First-principles data

reaction Rh(MeCp)(chd)* + O* → Rh(cyclo[CH2CHCHCHCHCH])(MeCp)* + OH* on Rh(111) precovered with 7.6 O per nm², 1.57 nm² cell, chd: 1,3-cyclohexadiene by rev-vdW-DF2 (remark: this method missed its lab check on clean surfaces' barriers; the layer has a lower arrangement that the search missed; the layer rearranges into a higher form than its reference, and a lower one may exist; the search may have missed a lower arrangement of the layer; it binds differently on the clean surface; the clean surface's cell may differ in width) => E_TS(covered) − E_TS(clean), both relative to the gas phase 0.40 eV
Ir(cod)Cp adsorbed on Ir(100), cod: 1,5-cyclooctadiene by r2SCAN+rVV10//rev-vdW-DF2 (remark: the same calculation in rev-vdW-DF2 missed its lab check on binding energies) => harmonic ΔG_ads at 200 °C, 10 Pa -0.87 eV, harmonic ΔG_ads at 300 °C, 10 Pa -0.60 eV, harmonic ΔG_ads at 400 °C, 10 Pa -0.32 eV
zinc-blende ZnS in F-43m, #216, substitutional Na on the Zn site (Na_Zn), charge -1, atom: Zn with 4 S at 2.28 to 2.35 Å, 3.8 Å from the defect by HSE06 ΔSCF on r2SCAN geometries (remark: such values missed their lab check, which had only other elements) => ΔBE(Zn 2p) vs. defect-free bulk -0.46 eV
Al2O3 film on the Ge(001) substrate, Ge dangling bond (backed by three Ge) with N in place of the Ge (charge -2; 1.2 Å into the Ge from the interface; nearest its centre are N at 0.0 Å, Ge at 1.9 Å and Ge at 1.9 Å) in a stack by PBEsol on HSE06 geometries (remark: atoms' shifts narrowly missed their lab check; one small model of the interface) => defect-induced O 1s BE shift in the initial-state approximation (one atom, 4.2 Å from the defect center) -0.30 eV
bixbyite Sc2O3, substitutional Al on the Sc site paired with a Sc vacancy (Al_Sc–V_Sc), charge 0, C1 symmetry, atom: the defect's O, with 1 O and 2 Sc as neighbours by r2SCAN => Einstein wavenumber ν̃_E in the stiffest direction with the remaining atoms held fixed 826 cm^-1, single-atom vibrational frequency along the axis of intermediate stiffness with all other atoms frozen 274 cm^-1, Einstein wavenumber along the softest principal axis (all other atoms fixed) 252 cm^-1
LaCu2Si2 in I4/mmm, #139 by RPBE + Boltzmann transport (remark: the same calculation in r2SCAN missed its lab check) => ρ_a(373 K), phonon-limited 16.3 μΩ cm, phonon-limited electrical resistivity along c at 373 K 15.7 μΩ cm, ρ_ph,avg at 373 K (average over directions) 16.1 μΩ cm
clean β-Si3N4(0001) surface, surface Si atom (bonded to 3 N, and to O of the adsorbate; 0.3 Å below the adsorbate-free surface's top heavy atom; Si-N 1.61 to 1.78 Å, Si-adsorbate O 1.83 Å) beside intact adsorbed hexafluoroacetylacetone (enol), adsorbate coverage of 0.67 per nm² by PBEsol ΔSCF on r2SCAN+rVV10 geometries (remark: its lab check passed, but had no case like this; the surface is metastable, as it has a lower form; at best metastable, as a reacted form is lower) => Si 2p3/2 binding energy (referenced to the vacuum level of the adsorbate-free surface, calibrated to one measured line) 107.26 eV, Si 2p3/2 relative binding energy (substrate line set to zero) 0.53 eV
t-HfO2 (P42/nmc) co-doped on the anion sublattice with 1.56% N and 1.56% H, Hf32O62NH supercell, cell shape and volume relaxed to zero stress by LDA (remark: the same calculation in r2SCAN+rVV10 missed its lab check; functionals disagree widely) => orientationally averaged static dielectric constant, clamped cell 55.2, smallest principal component of the clamped static dielectric tensor 18.7, intermediate principal component of the static permittivity tensor (clamped) 69.3, largest principal static dielectric constant at fixed strain 77.5